First-principles data

| formula | system | functional | remark | result |
|---|---|---|---|---|
| an isolated pair of neutral He and F atoms | lowest electronic state found, spin-unrestricted | scalar-relativistic r²SCAN | - | net number of unpaired electrons at 0.6 Å 1; net number of unpaired electrons at 0.7 Å 1; net number of unpaired electrons at 0.8 Å 1; net number of unpaired electrons at 0.9 Å 1; net number of unpaired electrons at 1 Å 1; net number of unpaired electrons at 1.1 Å 1 |
| an isolated pair of neutral Ga and Ge atoms | lowest electronic state found, spin-unrestricted | scalar-relativistic r²SCAN | - | net number of unpaired electrons at 0.6 Å 1; net number of unpaired electrons at 0.7 Å 1; net number of unpaired electrons at 0.8 Å 1; net number of unpaired electrons at 0.9 Å 1; net number of unpaired electrons at 1 Å 1; net number of unpaired electrons at 1.1 Å 1 |
| In–Pb pair (neutral atoms, isolated) | lowest unrestricted SCF solution located | scalar-relativistic r²SCAN | - | net number of unpaired electrons at 1.5 Å 1; net number of unpaired electrons at 1.6 Å 1; net number of unpaired electrons at 1.8 Å 1; net number of unpaired electrons at 2 Å 1; net number of unpaired electrons at 2.2 Å 3; net number of unpaired electrons at 2.4 Å 3 |
| an isolated pair of neutral Cl and Tc atoms | lowest electronic state found, spin-unrestricted | scalar-relativistic PBE0 | unlike r2SCAN's | net number of unpaired electrons at 1.3 Å 0.00; net number of unpaired electrons at 1.4 Å 2 |
| Ni–Os pair (neutral atoms, isolated) | lowest unrestricted SCF solution located | scalar-relativistic MP2 | less sure, as one determinant describes the pair poorly; unlike r2SCAN's | net number of unpaired electrons at 1.6 Å 2; net number of unpaired electrons at 1.8 Å 2; net number of unpaired electrons at 2 Å 6 |
| P–Cu pair (neutral atoms, isolated) | lowest unrestricted SCF solution located | scalar-relativistic Hartree-Fock | unlike r2SCAN's | net number of unpaired electrons at 0.3 Å 2; net number of unpaired electrons at 0.7 Å 2 |
| an isolated pair of neutral Se and Sr atoms | lowest electronic state found, spin-unrestricted | scalar-relativistic CCSD(T) | unlike r2SCAN's | net number of unpaired electrons at 1.2 Å 0.00; net number of unpaired electrons at 1.3 Å 0.00 |
| Y–Au pair (neutral atoms, isolated) | lowest unrestricted SCF solution located | scalar-relativistic CCSD(T) | unlike r2SCAN's | net number of unpaired electrons at 0.4 Å 0.00 |